With PET-OMAD-S (machine-learned potential), we obtain for a substitutional vanadium impurity at the tungsten site (next to 2 S and 4 Se) in W₃ReSSe₇ [P1] (sublattice concentration 1/6) (remark: doubtful: it includes the strain energy of another functional's geometry) an energy of substitution of -0.64 eV.

Calculations on LaAgSeSO₈ [P3m1] with WC yield an average volume per atom of 15.6 Å^3/atom.

Calculations on a substitutional iron impurity at the zinc site (site 2 of 3) in Mg₄CdZn₃O₈ [P3m1] (sublattice concentration 1/12) with r2SCAN+rVV10 (remark: doubtful: the moment doesn't fit the electron count, so bands are partly filled on this k-mesh) yield a net spin magnetic moment per cell of 4.251 μB and a largest single-site spin moment (m_max) of 3.617 μB.

Calculations on Ga3Al2P2Sb3 [Cm] with PBEsol yield a bulk modulus K of 64 GPa.

With PBEsol, we obtain for Ag2CuAl [P4mm] a formation energy of -0.09 eV per atom.

Calculations on a sheet of TaSiTe [P4/nmm] (1 layer) with optB88-vdW yield an E_vac − E_F of 4.30 eV.

With HSEsol, we obtain for AuInSb [P3m1] an average DOS within approximately ±0.2 eV of the Fermi level of 0.466 states/eV per atom and a Fermi-surface average of v_F of 11.06 10⁵ m/s.

Calculations on Mg₇BeC₁₆ [Immm] (long dopant–dopant distance) with HISS yield a calculated largest energy gap near the Fermi level of 4.116 eV and a calculated ε(lowest unoccupied) − ε(highest occupied) of 4.116 eV.

With r²SCAN, we obtain for neutral antisite nickel on the magnesium sublattice in MgNi₄As₂ [P4₂/mnm] (28-atom supercell) a mean outward NN displacement Δr around the defect of -0.020 Å and a maximum host-atom displacement of 0.396 Å.

With HISS, we obtain for Ba₃SnN [Pm3̄m] an average DOS within approximately ±0.4 eV of the Fermi level of 1.042 states/eV per atom.

With r²SCAN, we obtain for a substitutional selenium impurity at the sulfur site (site 2 of 10) in AgZn₃InS₅ [P1] (sublattice concentration 1/20) an energy of substitution of 0.31 eV.

With r²SCAN, we obtain for a substitutional platinum impurity at the zinc site in rocksalt zinc oxide [Fm3̄m] (sublattice concentration 1/27) an average distance from the dopant site to its 6 nearest neighbors of 2.254 Å and a per-atom volume change ΔV/V_0 of 1.518 %.

With HSE06, we obtain for Rb₂ReCl₆ [Fm3̄m] (remark: not the ground state) a largest single-site spin moment (m_max) of 2.122 μB.

Calculations on the (101) facet of Y₅PtZn₄ [P4/mmm] (10.4 Å slab) with HSE06 yield a calculated band gap of 0.00 eV.

With LDA, we obtain for SrPtAs [I4₁md] (remark: doubtful: it includes the strain energy of another functional's geometry) a formation energy of -1.05 eV per atom.

Calculations on the (100) facet of CaMnF₆ [C2/m] (3.9 Å slab) with HSEsol yield a calculated band gap of 4.52 eV.